MEAM (force field) predicts that V3Co7 (space group C2/m, no. 12) (+1% biaxial strain in the (100) plane) has a volume per atom of 11.4 Å^3/atom.
TM gives Cs3RhF6 (space group R-3, no. 148) (remark: doubtful) a CBM effective mass of 2.16 m₀.
rev-vdW-DF2 predicts that MoWS3Se (space group R3m, no. 160) has a volume per atom of 18.5 Å^3/atom.
r²SCAN+D4 predicts that C10H24Cu2N4O8 (space group P-1) (at 1 GPa) (remark: not the ground state; doubtful) has a directionally averaged hole effective mass (harmonic mean) of 3.054 m₀.
HLE17 predicts that Nb2MnSe4 (space group C2/m, no. 12) (spins alternating (110) planes) has a DOS within ~0.4 eV of E_F of 0.388 states/eV per atom and a largest local spin magnetic moment μ_spin of 4.312 μ_B.
GGA-PBEsol gives TiVFeCo (space group F-43m, no. 216) (-0.8% biaxial strain in the (001) plane) a DOS within ~0.2 eV of E_F of 0.965 states/eV per atom, a Fermi velocity averaged over the Fermi surface of 2.340 10⁵ m/s, a spin polarisation in the vicinity of the Fermi level of 56.69 %, a largest local spin magnetic moment μ_spin of 1.024 μ_B, an E(ε) − E(0) of 1.639 meV/atom and an average in-plane stress (tensile positive) of -2.241 GPa.
GGA-PBEsol gives Lu3AlO (space group Pm-3m, no. 221) an incompressibility of 99 GPa.
GGA-PBEsol gives AuCdSb (space group P213) a density of 9.998 g/cm³, a mean nearest-neighbour distance of 2.776 Å, a lattice constant a of 6.592 Å and an average nearest-neighbor distance at the 4-coordinate Cd site of 2.827 Å.